First-principles data

We ran hybrid DFT (HSE06) on the Ca(Li) defect in ferroelectric LiTaO3 and found that its minimum Ca–O interatomic distance in charge state +1 is 2.18 Å and its Ca displacement from the ideal lattice site, charge state +1 is 0.29 Å. We ran LC-ωPBE-D3(BJ)/SMD//B3LYP-D4 on Ge-H oxidation in Ge(GeH3)(SiH3)2-H (SiGe model cluster) by CH3COOOH(aq) (one-step oxidation pathway at c_etchant = 1 M, model with 3 additional explicit H₂O) (remark: this method missed its lab check; the change with temperature is unreliable; B3LYP-D4 and ωB97M-V disagree, so the saddle may be misplaced; ωB97M-V's barriers for Ge and SiGe are far above those from measured etch rates) and found that its lg(k/s⁻¹) per bond from Eyring theory at 80 °C and c(etchant) = 1 mol/L is -8.8. We ran HISS on a C vacancy near the interface of SiO2 on 4H-SiC(1-100) (2.1 Å into the 4H-SiC from interface 2, at a site bonded to 4 Si) (remark: one site in one model; the same calculation in HSE06 missed its lab check) and found that its (0/-1) charge transition level above the VBM of 4H-SiC is 2.99 eV and its (-1/-2) charge transition level above the VBM of 4H-SiC is 3.29 eV. We ran DFT (r2SCAN) on a nearest-neighbor Mg(Hf)–Y(Hf) pair in monoclinic HfO2 (space group P21/c, monoclinic) (global-minimum configuration found for each charge state) (remark: not checked against measurements) and found that its V_rel (q = 0) is 6.9 Å3. When antipolar orthorhombic (Pbca) Hf0.5Zr0.5O2 with Sn on 6.25% of the cation sites (clamped to the polar phase's (111) plane at 0% biaxial strain, in its own lowest orientation, one quasi-random Hf15Zr15Sn2O64 cell) is calculated with r²SCAN+rVV10 (remark: not checked against measurements), the energy relative to the polar orthorhombic Pca2_1 film is -14.4 meV per formula unit. We ran HSE06-D3(BJ)//r²SCAN+rVV10 on the reaction OH* + HCOOH → O2CH* + H2O (surface group's replacement) on OH-terminated anatase TiO2(001) with 4.7 terminal OH groups per nm² (lateral cell area of 1.28 nm²) (remark: not checked against measurements; a higher saddle may lie on the way; the saddle covers only a later part of the step; the saddle covers only part of the step) and found that its energy barrier of the reverse surface reaction, from adsorbed products is -0.03 eV. We ran DFT (r2SCAN) on an H atom (of a hydroxyl; nearest O at 1.023 and 1.49 Å; its O has Ga at 1.86 Å (which has 4 O), In at 2.11 Å (6 O)) at interstitial H (charge +1; as a hydroxyl; nearest metals Ga at 2.3 Å, In at 2.6 Å, In at 2.7 Å, In at 2.9 Å and In at 2.9 Å) in amorphous phase of In-Ga-Zn-O with 2:3:1 cation stoichiometry (remark: such values missed their lab check, which had only other elements; a learned potential made the glass) and found that its ²H quadrupole coupling constant C_Q is 0.143 MHz and its quadrupolar asymmetry parameter ηQ is 0.18. We ran r²SCAN+rVV10 on (Al, V) co-doped monoclinic HfO2 (P21/c) with 6.25% Al and 6.25% V on the cation sites (fully relaxed, single Hf28Al2V2O64 SQS) and found that its Bader charge of O (average) is -1.34 e. When BAs (F-43m) with Be on 3.12% of the B sites (1.1×10²¹ cm⁻³) (periodic array of neutral dopants, at the undoped r2SCAN lattice) is calculated with DFT (r2SCAN) (remark: not checked against measurements), the mean Δa/a0 (free cell) is 0.205 %, the dopant-induced linear strain normalized to dopant density is 1.79 Å3 and the computed Eg(strained) − Eg(unstrained) for the dopant-induced lattice strain alone is 0.006 eV. When F diffusion along the Rh(111)/Si-terminated 3C-SiC(111) coincidence interface (commensurate 4:3 interface supercell, rotated 30°, SiC strained 0.7%/0.7%) is calculated with DFT-PBEsol (remark: the same calculation in r2SCAN missed its lab check; an idealized interface), the Em of the F–vacancy complex on Rh sites, ∥ [-101] is 2.36 eV, the Em of the F–vacancy complex on Rh sites, ∥ [1-21] is 2.36 eV, the migration activation energy Em of the F interstitial along [-101] is 0.70 eV and the migration activation energy Em of the F interstitial along [1-21] is 0.70 eV. We ran r²SCAN+rVV10//rev-vdW-DF2 on RuCl4 on H/Ru(0001) at an H precoverage of 11.8 atoms/nm² (lateral cell area: 1.02 nm²) (remark: the same calculation in rev-vdW-DF2 missed its lab check on clean surfaces; it may split as it lands; may be bound too weakly, as this method favours another spin) and found that its adsorption energy difference from the bare surface (positive if weaker) is 2.29 eV. We ran rev-vdW-DF2 on a 5-layer stack of InSe in AbbA BccB CaaC AbbA CaaC stacking (sites labeled bottom to top, uppercase for anions and lowercase for cations) (remark: not checked against measurements) and found that its valence-band maximum (VBM) vs. vacuum above the slab is -5.586 eV and its CBM vs. vacuum (top surface) is -5.071 eV. When the etch step (*Ge)(*Si)GeH2 + H(g) → (*Ge)GeH3 + *Si• (H• breaking the Ge-Si back bond, from the Ge side; once the site has reacted with 1 H2) on Si0.5Ge0.5(100)-(2×1):H (one H per dimer atom) (at a site with one Ge that starts bonded to H at 1.53, H at 1.54, Si at 2.39 and Ge at 2.43 Å, whose 2.39 Å bond breaks, 1.22 nm² cell) is calculated with HSE06-D3(BJ)//r²SCAN+rVV10 with a CCSD(T) cluster correction (remark: not checked against measurements; one random arrangement of the alloy), the reaction energy ΔEr (product relative to isolated reactants) is -0.90 eV. We ran r²SCAN+rVV10 on the reaction O-H* + SiH3Me → O-SiH2Me* + H2 (first ligand exchange) on hydroxylated α-Al2O3(0001), with 15.3 bridging OH per nm² (1.37 nm² cell) and found that its net change over the step in the simulation cell's out-of-plane dipole (positive outwards, initial surface to final surface, any gas-phase product removed) is -0.10 e Å. When a single Na adatom on bare TaC(100) is calculated with r²SCAN+rVV10 (remark: the program warned about an electronic state), the distance to the closest C atom at the transition state for the easiest surface hop is 2.87 Å, the height h at the TS of the most favorable hop, above the top atom of the clean surface is 2.52 Å, the net atomic charge from Bader analysis at the saddle of the easiest hop is 0.74 e and the size of the adatom's Hirshfeld spin moment at the activated state of the easiest hop is 0.00 μB. When WCl5 adsorbed on the clean GaAs(110) surface (molecular adsorbate, areal density 0.74 nm⁻²) is calculated with r²SCAN+rVV10 (remark: this method missed its lab check), the binding energy to the surface (negative if bound) is -1.75 eV. We ran r²SCAN+rVV10 on monoclinic HfO2 of space group P21/c doped with Al (3.12% of cation sites) and Y (3.12% of cation sites), compensated by vacancies on 1.56% of O sites (fully relaxed, single Hf30AlYO63 SQS) and found that its Bader charge of Al (average) is 2.59 e, its Bader charge of Hf (average) is 2.72 e, its Bader charge of Y (average) is 2.24 e and its Bader charge of O (average) is -1.37 e. We ran rev-vdW-DF2//r²SCAN+rVV10 on the reaction Zr(C2H5)* + F* + C2H6(g) → Zr(C2H5)2* + HF(g) at a top Zr atom (originally bonded to 6 F) on non-crystalline ZrF4 (A = 1.39 nm² per surface cell) (remark: not checked against measurements; one site of one small amorphous model) and found that its energy of reaction for ligand uptake is 2.54 eV. When Zr on Al's site near the interface of amorphous ZrO2 on amorphous Al2O3 (2.0 Å into the amorphous Al2O3 from interface 1, at a site bonded to 5 O, Fermi level at the VBM of amorphous ZrO2, against hcp Zr and fcc Al) is calculated with DFT (r2SCAN) (remark: one site in one model; not checked against measurements), the E^f (q = +1) is -3.43 eV. We ran DFT (LDA) on polar orthorhombic Hf0.75Zr0.25O2 (space group 29) with a cation-site Si fraction of 6.25% (σ = 0, Hf23Zr7Si2O64 SQS (one configuration), monodomain, direction 1 = longest axis, direction 3 = +P defined from the fluorite structure) (remark: not checked against measurements) and found that its d33,f with in-plane substrate clamping, along c is -4.91 pm/V. When O on N's site with added H near the interface of Si3N4 on the polar faces of GaN (N-face GaN(000-1)/Si3N4, interface no. 2, 6.0 Å on the GaN side) is calculated with DFT (r2SCAN) (remark: one site in one model; shallow levels aren't counted), the thermodynamically stable charge state for EF at the GaN valence band maximum is 2 e and the thermodynamically stable charge state at EF = E_CBM in GaN is 0.00 e. We ran ωB97M-V//ωB97X-D3(BJ) on the reactant complex of the gas-phase abstraction Ga(CH3)3 + CF3 → Ga(CH2)(CH3)2 + CHF3 (doublet) (remark: not checked against measurements) and found that its enthalpy at 298 K with respect to the infinitely separated reactants is -11.8 kJ mol⁻¹. When gaseous Cu(acac)(PH3) (name: (acetylacetonato)(phosphine)copper) is calculated with binary-encounter-Bethe (BEB) theory on G0W0 levels//ωB97X-D3(BJ) (remark: not checked against measurements), the 50 eV total electron ionisation (EI) cross-section is 23.0 Å², the 70 eV total electron ionisation (EI) cross-section is 24.8 Å², the 100 eV total electron ionisation (EI) cross-section is 24.7 Å², the 200 eV total electron ionisation (EI) cross-section is 20.8 Å², the 500 eV total electron ionisation (EI) cross-section is 13.0 Å² and the 1000 eV total electron ionisation (EI) cross-section is 8.15 Å². When interstitial Fe in Dy2O3 (space group Ia-3) is calculated with r²SCAN with HSE06 band edges (remark: a lower state may be missing; a charge may not be stable; the carriers may be the host's own), the highest stable charge state is 5 e. When a V_O–H pair near the amorphous SiO2/β-Ga2O3(-201) heterointerface (1.0 Å from interface 1 on the β-Ga2O3 side) is calculated with TASK (remark: one site in one model; the passivant doesn't stay bonded at the defect; an unsure charge correction; its depth differs with its charge; the same calculation in HSE06 missed its lab check), the E(+3/+1) − EV(β-Ga2O3) is 1.97 eV. We ran rev-vdW-DF2 on an ordered monolayer of the carboxylic acid C7H5F9O2 (R-COOH → RCOO* + ½ H2, R = 1H,1H,2H,2H-perfluorohexyl) on adsorbate-free Ni(111) surface (surface density 3.21 molecules per nm², 1 in each cell) (remark: this kind of calculation missed its lab check; such changes were mostly too negative) and found that its work function shift ΔΦ on coating is 0.56 eV. When an ordered monolayer of the thiol C12H23F3S (R-SH → RS* + H*, R = 12,12,12-trifluorododecyl, H* on a surface anion) on bare monoclinic ZrO2(-111) (2.25 molecules per nm², 1 per cell) is calculated with r²SCAN+rVV10 on rev-vdW-DF2 geometries (remark: not checked against measurements), the SAM formation energy per molecule vs the unfunctionalized surface and gas-phase precursor (negative if exothermic) is -2.66 eV. When an N atom (bonded to 3 Si at 1.73 to 1.79 Å; 2.5 Å from the defect's centre; 3.2 Å into the amorphous Si3N4 from the interface) at interstitial O (charge -2; 2.6 Å into the amorphous Si3N4 from the interface) in a stack of SiO2 with an underlying Si3N4 layer is calculated with HSE06 ΔSCF (remark: atoms' shifts narrowly missed their lab check; one small model of the interface), the defect-induced shift in the N 1s binding energy of the same atom is -2.10 eV. When an ordered monolayer of the alkyne C6H10 (R-C≡CH → RCC* + ½ H2, R = butyl) on clean RuAl(110) (surface density 5.32 molecules per nm², 2 in each cell) is calculated with BEEF-vdW on rev-vdW-DF2 geometries (remark: this kind of calculation missed its lab check; r2SCAN+rVV10's magnetism here may be an artefact; such changes were mostly too negative), the work function shift ΔΦ on coating is -1.19 eV. We ran HISS + one-dimensional multiphonon theory with HSE06 coupling on the Ni(Hf) defect in zircon-type HfSiO4 (total magnetization (μB): 3 for q = +1, 2 for q = 0) (remark: such values missed their lab check badly, and real capture can be far faster) and found that its direct multiphonon-emission cross section for valence-band hole capture at 300 K, q = 0 is 3.7e-16 cm². When atomic N adsorbed on α-quartz SiO2(0001) with 9.7 F per nm² (coverage 0.70 per nm², reacted: NO (with O from the surface, on Si)) is calculated with RPBE-D3//r²SCAN+rVV10 (remark: not checked against measurements; other products may be lower), the reactive adsorption energy relative to the gas-phase molecule (negative = exothermic) is -0.90 eV. We ran PBEsol + Kubo-Greenwood on randomly distributed Pd_Al substitutional defects in Al (space group Fm-3m, cubic) (12.0 defects per 100 lattice sites, static lattice, directionally averaged) and found that its residual resistivity ρ0 is 24.9 μΩ-cm and its concentration-normalised residual resistivity of the defects is 2.1 μΩ cm per % of sites.